Calculated properties

1. Si3N4 in I41/amd, substitutional Al on the Si site (6-fold site), 1 of 12 replaced: HSEsol calculated widest band gap in the vicinity of the Fermi level 3.773 eV, calculated energy gap between occupied and unoccupied states 0.000 eV, largest atomic spin magnetic moment 0.159 μB; vs observed: undoped Si3N4 (amorphous): band gap = 5.0 eV (approximate value)
2. MgCd3Zn4O8 in Cm: HSEsol calculated widest band gap in the vicinity of the Fermi level 1.935 eV, calculated energy gap between occupied and unoccupied states 1.935 eV
3. SnGeSi2O8 in Cmmm, neutral Si vacancy, 24-atom cell: DFT-HSE06 calculated widest band gap in the vicinity of the Fermi level 2.274 eV, calculated energy gap between occupied and unoccupied states 0.450 eV, net magnetic moment of the simulation cell (spin only) 4 μB, largest atomic spin magnetic moment 0.682 μB
4. InGaSe2, substitutional Cd on the In site in a sheet, 1 of 9 replaced: DFT-r2SCAN calculated widest band gap in the vicinity of the Fermi level 1.157 eV, calculated energy gap between occupied and unoccupied states 0.217 eV